DFT results

Calculations on an O vacancy near the interface of amorphous La2O3 on amorphous SiO2 (2.9 Å into the amorphous La2O3 from interface 2, at a site bonded to 4 La) with HSE (remark: one site in one model; the glass itself may hold the carrier; includes a wider rearrangement of the stack; the carrier is trapped on other atoms nearby; not converged with the cell's size; a lower structure may be missing; this method missed its lab check) yield a thermodynamic charge-state transition energy (+2/+1) measured from the valence band top of amorphous La2O3 of 3.85 eV, a depth of the (+2/+1) defect level below the conduction band edge of amorphous La2O3 of 0.87 eV, a thermodynamic charge-state transition energy (+2/+1) measured from the valence band top of amorphous SiO2 of 5.96 eV and a depth of the (+2/+1) defect level below the conduction band edge of amorphous SiO2 of 1.51 eV.